Compound & Space group & Case & Functional & Remark & Quadrupolar coupling constant of ⁹¹Zr [MHz] & Asymmetry parameter of the electric-field-gradient (EFG) tensor \\
\hline
monoclinic ZrO2 & P21/c & vacancy of O, charge -1, spin 1/2, on the O site with 4 Zr at a mean 2.21 Å, about C1 symmetry, nucleus: Zr with 7 O at 2.05 to 2.29 Å, 5.81 Å from the atom with the most spin & HSE & not checked against measurements & -24.6 & 0.23 \\